1. monoclinic hafnium dioxide, hydrogen–hydrogen defect pair (H_i–H_i), spin magnetic moments of 1 and 0 μB in charge states -1 and -2, respectively, metastable in charge state -1: r2SCAN + one-dimensional multiphonon theory with HSE06 coupling (remark: one charge is never the lowest (negative U); it has rearranged away from the named sites; the pair isn't bound at some charges; depends on where the coupling is taken; such values missed their lab check badly, and real capture can be far faster) σ_n(T = 300 K) for direct multiphonon capture of an electron at a defect of charge -1 3.7e-20 cm²
2. the gas-phase dissociation As(vinyl)⁺ → As⁺ + C2H3: ωB97M-V//ωB97X-D3(BJ) (remark: not checked against measurements; an atom's spin-orbit lowering may be too small) fragmentation energy at 0 K 4.30 eV
3. gas-phase dissociative electron attachment e⁻ + SbMe2(iPr) → SbMe2⁻ + iPr: r2SCAN-D4//ωB97X-D3(BJ) (remark: not checked against measurements) 0 K thermochemical threshold energy 1.21 eV
4. amorphous Si3N4, surface groups: 4.3 NH2/nm² + 4.3 NH/nm², reaction N-H* + MoO2Cl2 → N-MoO2Cl* + HCl at a full inhibitor layer of pinacolborane (bound by HBpin + H* → BC6H12O2* + H2; 1.7 per nm²), less one molecule per cell,, 1.16 nm² supercell, gas pressure 10 Pa: transition-state theory on r2SCAN+rVV10 (remark: not checked against measurements; its edge-sharing tetrahedra may be unusually reactive; one patch of a glass that a learned potential made; the slab has a lower form; with estimated vibrations) log10 of the desorption rate constant of the gaseous product in s⁻¹ at 400 °C 11.6, decadic logarithm of the reaction probability per incident molecule at 400 °C -2.9
5. O2 on a distorted clean cubic TaN(100) surface, coverage 0.65 per nm², reacted: split into 2 × O (on Ta), 1 O-O bond opened: r2SCAN+rVV10 (remark: this method missed its lab check; the thin slab distorts; the surface is metastable, as it has a lower form; other products may be lower) reactive adsorption energy from the gas (negative if exothermic) -8.73 eV
6. gas-phase reaction TaF5 → TaF4 + F: CCSD(T)//PBE0-D3(BJ) bond-breaking enthalpy at 298 K 584.2 kJ mol⁻¹
7. pristine molybdenum (110) substrate, Ta atom (bonded to 5 Cl, and to 2 Mo of the surface) of intact adsorbed TaCl5, surface coverage 0.89 nm⁻²: r2SCAN ΔSCF on r2SCAN+rVV10 geometries (remark: not checked against measurements; at best metastable, as a reacted form is lower; less sure for a transition metal in a compound) ΔE_B(Ta 4f7/2) relative to Ta bound to 5 Cl in TaCl5(g), with the adsorbate-free work function φ added to the Fermi-referenced E_B -5.55 eV, initial-state contribution to ΔCEBE(Ta 4f7/2) w.r.t. Ta bonded to 5 Cl in an isolated TaCl5 molecule, with the work function φ of the adsorbate-free slab added -2.14 eV, screening contribution ΔE_scr to the Ta 4f7/2 XPS shift from Ta with 5 Cl nearest neighbours in TaCl5 vapour, after adding the surface's pre-adsorption work function -3.41 eV
8. bare Ru(0001), (cyclopentadienyl)tris(dimethylamido)hafnium adsorbed on a full inhibitor layer of aniline (bound by aniline → C6H6N* + ½ H2; 1.9 per nm²), 1.57 nm² cell: r2SCAN+rVV10 nearest-neighbour distance from the molecule's H to surface Ru 2.74 Å, Δz of the precursor's Hf from the undisturbed layer's top heavy atom, positive above it 3.3 Å, Q_Bader(adsorbate) -0.03 e